Computed values

Calculations on the reactant complex of the gas-phase protolysis MoF6 + HN(CH3)2 → Mo(N(CH3)2)F5 + HF (singlet) with ωB97X-D3(BJ) yield a H-F bond distance (bond that forms during the reaction) of 2.21 Å and a Mayer bond order of the new H–F bond made by the reaction of 0.00.